reaction Cu(acac)2* → Cu(acac)* + acac* on Al-terminated θ-CuAl2(001) precovered with 1.1 acac per nm², 1.83 nm² cell, acac: acetylacetonate | rev-vdW-DF2 (remark: this method missed its lab check on clean surfaces' barriers; the saddle has no imaginary mode on a rigid slab) | transition-state energy relative to the gas-phase reactant -4.75 eV
HfZrO4 (Pc), Al on Hf's site next to W on Hf's site, polar orthorhombic phase, Hf and Zr in alternate (001) planes, charge 0, spin 1/2, about C1 symmetry, nucleus: Zr with 7 O at 2.06 to 2.27 Å, 3.39 Å from the atom with the most spin | PBEsol on HSE06 geometries (remark: hardly checked against measurements for such a metal; the isotropic part is numerically unsure by about 3 MHz; the isotropic part lacks core polarization) | ⁹¹Zr Fermi contact term A_iso -8.55 MHz
HfC (Fm-3m), Ni on Hf's site | optB86b-vdW on r2SCAN geometries (remark: not checked against measurements) | Ni impurity formation energy, referenced to bulk Ni and bulk Hf 5.89 eV
elementary step IrF₆* → IrF₅* + F* on IrAl(110) (Al/Ir termination, CH₃CH(CH₂)CH₃ precoverage 2.9 nm⁻²), A = 1.02 nm² | harmonic transition-state theory on RPBE//rev-vdW-DF2 (remark: any barrier to entering the layer is left out; may be too fast, as any rise to the separated fragments isn't counted) | log10 of the reactive sticking probability at 300 °C, assuming no blocking by the layer 0.0
interstitial F at the coincidence interface of tetragonal MoSi2(110) with N-terminated WC-type TaN(0001), one solute atom per 0.71 nm², matched at 4:9 surface cells, rotated by 0.1°, TaN strained by 2.8% and 2.5% | PBEsol (remark: not checked against measurements; an idealized interface, with no sites tried inside the TaN) | ΔE_seg for the preferred segregation site, vs an interstitial site in bulk MoSi₂ (<0 = bound) -4.92 eV
Re (P63/mmc), Be on Re's site | optB86b-vdW on r2SCAN geometries (remark: not checked against measurements) | solution energy of Be relative to bulk Be 0.81 eV
monoclinic Ga₂O₃, In_Ga–S_O complex, charge +1, spin 1/2, on the O site with 3 Ga at a mean 1.91 Å and the Ga site with 6 O at a mean 2.00 Å, about C1 symmetry, nucleus: Ga with 4 O at 1.81 to 1.89 Å, 2.88 Å from the atom with the most spin | r2SCAN on HSE06 geometries (remark: this charge is never the stable one) | nuclear quadrupole coupling constant (NQCC) of gallium-69 18.7 MHz | Voronoi atomic spin population ρ -0.004 electrons
reaction Mo((CH3)3CN)2(N(CH3)2)2* + H* → Mo((CH3)3CN)2(N(CH3)2)* + HN(CH3)2* on Si-terminated tetragonal MoSi2(112) precovered with 4.8 H per nm², A = 1.65 nm² | RPBE//rev-vdW-DF2 (remark: the surface itself rearranges; the clean surface's cell may differ in width) | coverage-induced shift of the transition-state energy from its clean-surface value, both relative to the gas phase 0.15 eV
Si-for-Ta substitution at the (10-12) twin interface in WC-type TaN, solute on the Ta site 0.1 Å away from the interface plane, boundary area of 0.69 nm² per solute atom | r2SCAN (remark: not checked against measurements) | energy change on moving the solute from a substitutional site in bulk TaN to the segregation site -1.47 eV
t-ZrO₂ (101) slab in vacuum (P42/nmc, 6 cation layers), orientation given for a 3.6 × 3.6 × 5.2 Å bulk cell, uncapped, indium doping in the second cation plane, 2 In in place of Zr with 1 oxygen vacancy per 45 Å² cell | r2SCAN+rVV10 (remark: not checked against measurements; the k-mesh can miss a band edge) | dopant-side surface ionization potential 6.24 eV | E_vac − E_VBM at the far surface 7.15 eV | electron affinity (EA) at the face closest to the dopants 2.25 eV | electron affinity (E_vac − EC), far face 3.16 eV | calculated energy gap (counting any surface states) 4.0 eV
MoSSe bilayer, AbA AbA stacked, layers S-Mo-Se (lower) and Se-Mo-S (upper) counted from the bottom, under -4% biaxial strain, stacking listed bottom to top, anions in uppercase | optB86b-vdW (remark: not checked against measurements; sensitive to the choice of valence shells) | stacking energy relative to AbA BcB 55.93 meV per unit cell | vertical distance between the nearest atomic planes of adjacent layers 3.800 angstrom
hydroxylated hexagonal La₂O₃(0001) surface at a coverage of 10.0 OH nm⁻², C atom (bonded to 3 F and C; one of 2 alike) of intact adsorbed hexafluoroacetylacetone (enol), adsorbed at an areal density of 0.83/nm² | r2SCAN on r2SCAN+rVV10 geometries (remark: one of several forms of this termination; the surface is metastable, as it has a lower form; a bond of the surface opens; a little less sure, as it converged slowly) | C Bader charge (core-hole state, incl. hole charge) 0.90 e | Bader electrons gained by the adsorbate upon core-hole creation (overestimates the charge transfer) 0.18
amorphous GaZnO_x (Ga/Zn = 2/1), O atom (of those within 4 Å) whose 1s level changes most at an O vacancy holding two H (charge 0) | LAK ΔSCF on r2SCAN geometries (remark: not checked against measurements; a learned potential made the glass) | mean shift in O 1s core-electron binding energy (ΔCEBE) across 8 sites, measured from the oxygen average in the defect-free film 0.08 eV | ΔBE(O 1s) relative to the O mean in the defect-free film (min of 8 sites) -0.43 eV | O 1s chemical shift with respect to the average O 1s binding energy in the defect-free film, highest of 8 sites 0.50 eV | intersite spread in the chemical shift of the O 1s photoelectron binding energy (1σ, 8 sites) 0.32 eV
CH₃O adlayer on Al-terminated D0_23 ZrAl₃(110), A = 1.47 nm² | rev-vdW-DF2 (remark: the surface itself rearranges; at best metastable in rev-vdW-DF2; may be far too high, as forms that rebuild the surface were set aside) | work function Φ at 12.2 nm⁻² 2.60 eV | q_Bader per adsorbate (average, 12.2 nm⁻²) -0.91 e | work function Φ at 16.3 nm⁻² 3.35 eV | q_Bader per adsorbate (average, 16.3 nm⁻²) -0.91 e
a-Si₃N₄ with 4.3 NH₂/nm² and 4.3 NH/nm², etch step (*N)Si(OH)3 + H2O(g) + H2O(g) → *NH + H2O(g) + Si(OH)4(g) (H2O breaking the last Si-N back bond, with a second H2O as the proton's relay; once the site has reacted with 2 H2O), Si center with bond distances of 1.62, 1.64 and 1.64 Å to O and 1.75 Å to N before reaction, 1.75 Å bond cleaved, 1.16 nm² simulation cell | r2SCAN+rVV10 (remark: this method missed its lab check on barriers; a higher saddle may lie on the way; a lower path may exist; its edge-sharing tetrahedra may be unusually reactive; one patch of a glass that a learned potential made; one site of one small amorphous model; the surface is metastable, as it has a lower form) | reaction barrier measured from the adsorbed initial state 2.19 eV | saddle-point energy relative to the separated-reactant asymptote 0.87 eV | reverse activation energy relative to the adsorbed products 2.56 eV
amorphous GaZnO_x (Ga/Zn = 1/2), O atom (bonded to 2 Ga and 2 Zn at 1.83 to 2.14 Å), quenched sample no. 5, free of defects | LAK on r2SCAN geometries (remark: such values missed their lab check; a learned potential made the glass; the sign means little, as η is near 1) | ¹⁷O quadrupolar coupling constant C_Q 1.66 MHz
amorphous SiO₂ bearing OH, reconstructed and then loaded with 4.1 HF per square nanometre, recoil ejection of SiF2(OH) from the surface, SiF₂(OH) recoiling as a unit along the outward normal, bound to the surface by 1 Si–O bond, its Si initially 2.76 Å below the uppermost atom, 1.45 nm² supercell at 0 K | r2SCAN (remark: a learned potential made the glass) | average QTAIM charge of the O atoms directly bonded to it before the impulse -1.62 e
reaction NiCp(NO)* → Ni(Cp)* + NO* on Al/Ni-terminated NiAl(110) precovered with 22.4 Ni per nm², A = 0.94 nm² | r2SCAN+rVV10//rev-vdW-DF2 (remark: the same calculation in rev-vdW-DF2 missed its lab check on clean surfaces' barriers; the surface itself rearranges; may include the slab's own magnetism; the layer rearranges into a higher form than its reference, and a lower one may exist; an adsorbed state may be short-lived) | ETS − EIS, with the adsorbed reactant as initial state 0.14 eV
H adatom on Mo(321) precovered with 1.8 C₆H₆ per nm², A = 1.67 nm² | r2SCAN+rVV10//rev-vdW-DF2 (remark: the same calculation in rev-vdW-DF2 missed its lab check on clean surfaces) | energy of formation from H₂(g) -0.83 eV
freestanding (110)-oriented rutile GeO₂ (P42/mnm) film 6 cation layers thick, 2×1 cell, bare, 2 Sc_Ge + 1 V_O per 36 Å² cell, dopants in the second cation layer | r2SCAN on r2SCAN+rVV10 geometries (remark: the same calculation in r2SCAN+rVV10 missed its lab check) | E_seg relative to the middle of the film (negative means favorable) -0.237 eV per Sc
Ru(0001)-(2×2) with 0.25 ML of O in hcp sites, C atom (bonded to 3 C and Hf; one of 2 alike) of intact adsorbed Hf(MeCp)2Me(OMe), adsorbed at an areal density of 0.57/nm² | RPBE ΔSCF on r2SCAN+rVV10 geometries (remark: not checked against measurements; at best metastable, as a reacted form is lower) | core-level C 1s binding-energy shift (relative to C bonded to 3 C and Hf in gaseous Hf(MeCp)2Me(OMe), after adding the adsorbate-free surface's work function) -0.23 eV
reaction Ni(CH2CHCH2)(Cp)* → Ni(cyclo[CCHCHCHCH])(CH2CHCH2)* + H* on Ni/Si-terminated NiSi(111) precovered with 1.7 CH2CHCH2 per nm², A = 1.16 nm² | rev-vdW-DF2 (remark: the barrier may be far too high, as the path may not begin at the reactant's lowest pose) | dTS(C-H), breaking bond 1.54 angstrom | rigid-slab imaginary frequency at the first-order saddle point, given as a positive number 847 cm⁻¹ | net Bader charge of the adsorbate at the transition state -1.42 e | ΔE_ZPE‡ for the forward reaction -0.19 eV
amorphous In-Ga-Zn oxide (In:Ga:Zn = 5:1:3), In atom (bonded to 6 O at 2.12 to 2.31 Å), defect-free, quenched sample 6 | r2SCAN with semicore states (remark: such values missed their lab check, which had only other elements; a learned potential made the glass; the sign means little, as η is near 1) | ¹¹⁵In nuclear quadrupole coupling constant (C_Q) -201 MHz
monoclinic (P21/c) HfO2 with Sc on 6.25% of the cation sites and Mo on 3.12% of the cation sites, stress-free, one quasi-random Hf29Sc2MoO64 cell | LDA (remark: not checked against measurements) | relative energy with respect to the ferroelectric Pca2_1 phase -48.8 meV per formula unit